Simulation summary

formula; method; remark; result
tantalum monoboride contact on c-BN(110); r²SCAN; -; interface energy 4.34 J/m²
crystalline NbRe on top of amorphous zirconia; r²SCAN; "a learned potential made the glass; this method failed its lab check"; effective work function 3.919 eV
crystalline Ru3Tc on top of amorphous hafnium oxide, with 2 interfacial O atoms per nm²; r2SCAN with HSE06 band edges; "a learned potential made the glass; doubtful"; hole barrier 3.417 eV
Bi2TeO6(010) on cubic zinc sulfide (100); r2SCAN+rVV10; -; "work of separation 1.64 J/m²; shortest distance across 2.00 Å; interface dipole -1.64 eV"